DFT results

formula; symmetry; system; functional; remark; theoretical bandgap energy [eV]; lab value
SrGe₄Se₂S₃; Immm; -; HISS; -; 1.2; -
Rb2SF4Cl2; I4/mmm; on the lattice of Cs2SF4Cl2; HSE03; -; 3.0; -
Cd₂Zn₂S₃Te; P3m1; -; DFT-PBEsol; -; 0.0; -
4H-ZnS; -; -; DFT-HSE06; -; 3.4; band gap 3.85 eV (4H)
Ta5Cr; C2/m; -1% uniaxial strain along [001]; TM; -; 0.0; -
ordered In₀.₅Al₀.₅N; R3m; -; B3PW91; -; 2.3; In0.5Al0.5N (alloy, wurtzite, P63mc): optical gap 2.56 eV (film, sputtered on sapphire, degenerate n-type 10^20-10^21 cm-3, Burstein-Moss shifted)
InGa3SbAs3; Pm; -; r2SCAN+SOC; doubtful: the gap is so narrow that the bands may be crossed or inverted; 0.1; -
Cs₂SnSb₂; Ibam; -; DSH; -; 1.6; -
InGaAl₂O₆; R-3; +1% strain along [0001], no Poisson relaxation; DFT-HSE06; -; 4.9; -
Li₂RaGeSe₄; I-42m; biaxially strained by +1.6% in the (001) plane; B3PW91; -; 2.8; -
K₂H₂Te; C2/c; -; DD-RSH-CAM; -; 5.3; -
stannite Cu₂CdGeTe₄; -; ε_[001] = -1.6%, uniaxial; DFT-HSE06; -; 0.7; -
stannite-type CuZn₂InS₄; -; -; SCAN; -; 1.1; -
LaIr₂GeSi; I4mm; -; DFT-PBEsol; -; 0.0; -
half-Heusler HfPtGe; -; ε_[001] = +1.2%, uniaxial; DFT (LDA); -; 1.1; -
InGa₃Te₃S; P3m1; biaxially strained by +2% in the (0001) plane; HSE06+D3; -; 1.0; -
Li2SrSe2; P-3m1; -; DFT-HSE06; -; 3.8; -
ordered BeS₀.₅Se₀.₅; P-4m2; -; DFT-HSE06; -; 3.4; -
AgTl2GaF6; P-3m1; -; TASK; -; 5.0; -
SrO₃; Aea2; -; DFT-PBEsol; -; 2.3; -
ordered Cs₀.₅Rb₀.₅I; P4/mmm; -; DD-r2SCANH; -; 5.9; -
La₂LiCuSi₂; P-6m2; -; DFT-HSE06; -; 0.0; -
Hf3Al2B4; R32; +0.8% uniaxial strain along [1-100]; r2SCAN+SOC; -; 0.0; -
TaRhAgCu; F-43m; at the lattice parameters of TaRhCoCu; HISS; -; 0.0; -